ordered MgSe<sub>0.5</sub>S<sub>0.5</sub> [R-3m], Al<sub>Mg</sub>
functional: r2SCAN with HSE06 band edges
300 K emission peak width (FWHM) for capture of a VBM hole by the 0 charge state: 0.44 eV

zinc-blende Ge<sub>0.5</sub>Si<sub>0.5</sub>, W<sub>i</sub>
functional: r2SCAN with HSE06 band edges
free-to-bound emission linewidth at room temperature (electron capture in charge state +1): 0.18 eV